Simulation summary

Compound	Symmetry	System	Theory	Result
alpha-Al2O3	R-3c	Zr on Al's site next to interstitial H, charge -2, spin 1, about C3 symmetry, nucleus: Al with 1 H at 1.61 Å and 6 O at 1.88 to 2.15 Å, 3.4 Å from the atom with the most spin	HSE06 hybrid DFT	quadrupole coupling eQVzz/h of ²⁷Al -1.61 MHz; field-gradient asymmetry η 0.00; net spin on the atom (in its Voronoi cell) -0.003 electrons; net s spin on the atom (in its PAW sphere) -0.001 electrons; net p spin on the atom (in its PAW sphere) -0.002 electrons; net d spin on the atom (in its PAW sphere) -0.001 electrons
wurtzite AlN	-	Au at the Al position, charge 0, spin 1, about C1 symmetry, nucleus: Al with 4 N at 1.86 to 1.89 Å, 3.25 Å from the atom with the most spin	PBEsol on HSE06 geometries	quadrupole coupling eQVzz/h of ²⁷Al -2.78 MHz; net spin on the atom (in its Voronoi cell) 0.002 electrons